Computed values

According to PBE+D3(BJ), VBiTe4 (space group Pmn21) (on the lattice of BiTaTe4) has a net moment of 0.16 μB/atom.
At the PBE level, FeRuBi2O6 (space group R3) shows a net moment of 0.40 μB/atom.
At the LDA level, Ni3PdCo2 (space group P3m1) (-4.5% biaxial strain in the (0001) plane, other dimensions held) shows a net moment of 0.88 μB/atom.
According to r2SCAN, NaFeF4 (space group P21/c) has a net moment of 0.00 μB/atom.